formula	space group	system	functional	remark	result
amorphous oxide of In and Ga in the atomic ratio 1:5	-	Ga atom (bonded to 4 O; to 5 O without the defect; 2.18 Å from the defect) at an O vacancy with two H 4.2 and 7.2 Å away (charge +2; as one H on metal and a hydroxyl; the missing O was bonded to 3 Ga; the metals nearest to the vacant site are Ga at 1.9 Å, Ga at 2.2 Å, Ga at 2.3 Å, Ga at 3.0 Å and Ga at 3.0 Å)	r2SCAN meta-GGA	not checked against measurements; a learned potential made the glass; without the cell's charged background, about 0.2 eV higher per unit of positive charge; with the core hole its sign may differ	Ga 1s binding energy shift in the initial-state approximation, relative to the Ga mean in the pristine film 0.28 eV; initial-state chemical shift of the Ga 1s XPS binding energy from the same atom's defect-free value 0.33 eV
3C-SiC	-	Cd substituting for C, net charge +4 e	r²SCAN + T-matrix	not checked against measurements; the defect's scattering is probably a little low; a charged defect's resonance can depend on the cell's size	lowest phonon scattering resonance frequency (sharp or broad) from phase-shift analysis 1.7 THz
Pca2₁ HfO2 with 12.5% Al on cation sites, compensated by vacancies on 3.12% of O sites	-	in-plane lattice fixed to the polar phase's (001) plane at +2% biaxial strain, most stable orientation of this phase, one Hf28Al4O62 special quasirandom structure	HSE06 on r²SCAN+rVV10 geometries	not checked against measurements; a more distorted form of the stress-free polar phase is lower; the best-oriented polar phase is strongly distorted	HOMO energy relative to the polar Pca2_1 film, anion-aligned 0.00 eV; conduction band minimum relative to that of the polar Pca21 film (aligned at the anions) 0.02 eV
a Ga vacancy near the interface of pseudomorphic Al0.25Ga0.75N on GaN(0001)	-	1.6 Å into the Al0.25Ga0.75N from interface 1, the Ga face, (0001), of GaN against Al0.25Ga0.75N, at a site bonded to 4 N	HSE06 hybrid DFT	one site in one model; the defect moves or rebonds away from this site; this method missed its lab check	+3/0 trap level above the GaN valence band edge 0.85 eV; (+3/0) charge transition level below the CBM of GaN 2.36 eV; +3/0 trap level above the Al0.25Ga0.75N valence band edge 1.05 eV; (+3/0) charge transition level below the CBM of Al0.25Ga0.75N 2.67 eV
baddeleyite-type HfO2	-	defect pair of Ca substituting for Hf and Ta substituting for Hf, charge 0, spin 1/2, about C1 symmetry, nucleus: Ta with 7 O at 1.87 to 2.24 Å, part of the defect, 3.85 Å from the atom with the most spin	HSE06 hybrid DFT	transition-metal guests' couplings missed their lab check; this charge is never the stable one; the PAW potential made test molecules' isotropic parts too large; the isotropic part lacks core polarization; in a test radical the isotropic part was over 25% off the all-electron value	¹⁸¹Ta hyperfine matrix eigenvalue with the smallest absolute value -0.20 MHz; ¹⁸¹Ta principal hyperfine constant of second-largest magnitude -0.53 MHz; tantalum-181 principal hyperfine parameter of greatest magnitude -0.55 MHz
third intermediate in the aqueous cleavage of the Si-N bond of Si(NH2)F2-NHSiH3 (a cluster model of silicon nitride) by two HF	-	3 further explicit waters, etchant at 1 mol/L, its parts already together, associative path; at this point: adduct	B3LYP-D4/C-PCM	-	length of the Si–N bond to the leaving group 1.917 Å
amorphous SiO2 surface carrying 4.1 × 10¹⁴ OH/cm²	-	band of the wag of CH2 bonded to two C (mixed with the wag of CH2 bonded to C and N; 2 modes per cell) at the reacting site after the step O-H* + SiMe3(NC4H8) → O-SiMe2(NC4H8)* + CH4, lateral cell size 1.5 nm²	rev-vdW-DF2	such values missed their lab check in r2SCAN+rVV10; one small patch, and a learned potential made the glass; the product may have lower forms	ω_harm (intensity-weighted mean) 1291 1/cm
transition state of the gas-phase oxidative addition Rh(C2H4)2(acac) + PH3 → RhH(C2H4)2(acac)(PH2)	-	singlet path; acac: acetylacetonate	ωB97X-D3(BJ)	-	modulus of the imaginary frequency ω‡ 389 1/cm; Σq_Hirshfeld (atoms of reactant 1) 0.11 e
a single Nb adatom on bare GaN(10-10)	-	-	transition-state theory on PBEsol with r²SCAN+rVV10's prefactor	the same calculation in r2SCAN+rVV10 missed its lab check on barriers; the adatom is metastable, as it's lower once it enters or rearranges the surface; assumes that the spin changes freely along the path	hop frequency per pathway in the easiest direction at 25 °C 9.7e-15 s⁻¹; hop frequency per pathway in the easiest direction at 100 °C 2.6e-09 s⁻¹; hop frequency per pathway in the easiest direction at 250 °C 0.0041 s⁻¹; hop frequency per pathway in the easiest direction at 400 °C 11 s⁻¹
cubic Al4Sb3As	P-43m, cubic	Sn substituting for Sb, chemically ordered alloy	HSE06 hybrid DFT	not converged with the cell's size; not checked against measurements	emission FWHM at room temperature for electron capture in charge state 0 0.24 eV
Cu(dmap)2(ads) → Cu(CH3N(CH3)CH2C(CH3)O)(dmap)(ads) + H(ads) on θ-CuAl2(001) with Al termination and 2.7 C2H5/nm² preadsorbed	-	1.83 nm² cell, dmap: 1-dimethylamino-2-propoxide	rev-vdW-DF2	this method missed its lab check on clean surfaces' barriers; further bonds break past the saddle	saddle-point energy with respect to the gaseous reactant -3.20 eV
hydroxyl-covered β-Ga2O3(010) slab with 5.8 terminal and 5.8 bridging OH per nm² of surface	-	surface O atom (bonded to H and 2 Ga, and to Zr of the adsorbate; donating an H bond to O; 1.7 Å below the adsorbate-free surface's top heavy atom) beside the adsorbed product of the step O-H* + Zr(NMe2)4 → O-Zr(NMe2)3* + HNMe2, surface concentration Γ = 0.73 nm⁻²	r²SCAN on r²SCAN+rVV10 geometries	the product may have lower forms	Bader charge on O in the ground state -1.32 e; Bader charge on O in the core-hole state, including the charge of the hole -0.85 e
gaseous W(C6H6)(CO)2	-	name: (benzene)dicarbonyltungsten	G0W0@ωB97X-D3(BJ)//ωB97X-D3(BJ)	not checked against measurements	ionisation energy of occupied level 1, counted from the highest, degenerate levels grouped 6.8 eV; ionisation energy of occupied level 2, counted from the highest, degenerate levels grouped 7.1 eV; ionisation energy of occupied level 3, counted from the highest, degenerate levels grouped 10.9 eV; ionisation energy of occupied level 4, counted from the highest, degenerate levels grouped 12.9 eV; ionisation energy of occupied level 5, counted from the highest, degenerate levels grouped 13.7 eV; ionisation energy of occupied level 6, counted from the highest, degenerate levels grouped 14.4 eV
amorphous InGaZnO4	-	reaction In-O + NH3 → In-NH2 + H-O of one molecule with one In-O bond, at one 2.19 Å bond picked as typical, with the attacked In bonded to 6 O, and the leaving O to 4 In at angles of 108°, 112° and 139° to the bond, before the molecule comes	r²SCAN+rVV10	a learned potential made the glass	Bader charge on the attacked In atom 1.96 e; AIM charge on the departing oxygen atom -1.28 e
the reaction Ru(acac)2(CO)2* → Ru(acac)2(CO)* + CO* on Ru(0001) precovered with 15.7 Zn per nm²	-	1.59 nm² cell, acac: acetylacetonate	RPBE//rev-vdW-DF2	it binds differently on the clean surface	ΔE_a,app (covered − clean), with gas-phase reference states 3.03 eV
fluorinated anatase TiO2(101) slab with F densities of 5.2 nm⁻² (terminal) and 5.2 nm⁻² (bridging)	-	O atom (bonded to H and C; donating an H bond to F) of intact adsorbed HCOOH, surface concentration Γ = 0.86 nm⁻²	HSE06 ΔSCF on r²SCAN+rVV10 geometries	not checked against measurements	O 1s core-electron binding energy shift (ΔCEBE) relative to the O with bonded neighbours H and C in HCOOH vapour 0.27 eV
attack of aqueous HF2⁻, accompanied by NH4⁺, that breaks the Ge–Ge bond of the Ge cluster model GeH(GeH3)(OH)-GeH3	-	3 additional explicit water molecules, 1 M preassociated etchant, direct pathway without adduct formation	ωB97M-V/SMD//B3LYP-D4	this method missed its lab check; the change with temperature is unreliable; a lower path may exist; ωB97M-V's barriers for Ge and SiGe are far above those from measured etch rates	effective activation Gibbs energy at 80 °C (maximum rise above the lowest preceding minimum, reactants included) 146.5 kJ/mol; log10 of the pseudo-first-order Eyring rate constant per bond in s⁻¹ at 80 °C and 1 mol/L preassociated etchant -8.8
gaseous Sn(NMe2)2	-	name: bis(dimethylamido)tin	CCSD(T)//ωB97X-D3(BJ)	not checked against measurements	IE_v 7.50 eV; adiabatic ionization energy (AIE) 7.18 eV; electron affinity (vertical) 0.09 eV; adiabatic electron affinity 0.45 eV; VDE (anion) 0.73 eV
the reaction COH* → OH* + C* on Al/Ru-terminated RuAl(110)	-	-	harmonic transition-state theory on rev-vdW-DF2	this method missed its lab check on barriers	log10 of the forward rate constant in s⁻¹ at 200 °C 3.9; log10 of the forward rate constant in s⁻¹ at 300 °C 5.5; log10 of the forward rate constant in s⁻¹ at 400 °C 6.5; log10(k_rev/s⁻¹) at 300 °C, per site at unit coverages 0.7
Al/V-codoped HfO2 in the antipolar Pbca phase, 3.12 cation% Al and 3.12 cation% V	-	zero stress, one Hf30AlVO64 special quasirandom structure (SQS)	DFT-LDA	not checked against measurements	min(a_pc, b_pc, c_pc) 4.931 Å; length of the middle pseudocubic axis 4.985 Å; longest pseudocubic axis 5.151 Å
single Al adatom on Al(111) with a 3:1 Al:Ni mixed surface layer	-	-	r²SCAN+rVV10	not checked against measurements; the search for paths was incomplete; a lower route may have been missed; a lower site may have been missed; the adatom is metastable, as it's lower once it enters or rearranges the surface; it may sink or react before it hops; the adatom is partly embedded, or the surface buckles under it; the clean slab's structure differs between functionals; the added element's arrangement is assumed	ΔE_hop, easy direction 0.799 eV
one Ga atom on free-standing monolayer 1H-MoSe2 with a vacancy of one Mo and three of its Se neighbours (cut from the upper face)	-	-	rev-vdW-DF2 on r²SCAN+rVV10 geometries	not checked against measurements; a trap on the path costs more to leave; from below, a trap on the path costs more to leave; leaving the opening costs more	penetration barrier from above, relative to the landing site 0.17 eV; permeation barrier through the sheet from the lower side, relative to the adsorption site where the atom lands 0.08 eV
cubic InP	F-43m, cubic	Be substituting for In at an undissociated screw dislocation, Burgers vector 1/2⟨110⟩, line along ⟨110⟩, core structure: glide set, reconstructed with a double period, one defect per 16.7 Å of line	HSE06 on r²SCAN geometries	not checked against measurements	most stable charge state at the dislocation core with the Fermi level at mid-gap 1 e; lowest-formation-energy charge state in the bulk crystal, E_F at midgap -1 e; charge transition level ε(+1/-1) at the dislocation core, relative to the bulk VBM 0.98 eV
O interstitial near the o-HfO2(100)/a-SiO2 interface	-	0.1 Å into the orthorhombic HfO2 from interface 1, bonded to 1 Hf + 1 O at charge +1, bonded to 1 Hf + 1 Si at charge -2	HISS	one site in one model; shallow levels aren't counted	favoured charge state with the Fermi level at the valence band edge of orthorhombic HfO2 1 e; equilibrium defect charge state for E_F at the orthorhombic HfO2 CBM -2 e